Calculated properties

Si(0 0 1) surface [C2/m, #12], slab thickness 4.7 Å, H-passivated by PET-OMAD-S (machine-learned potential) → E_surf with the bulk solid and H2 molecules as reference states 0.015 J/m2
hexagonal-diamond Ge [P63/mmc], (0001) surface, 13.2 Å film, hydrogen-capped by PET-OMAD-S (machine-learned potential) → E_surf with the bulk solid and H2 molecules as reference states 0.270 J/m2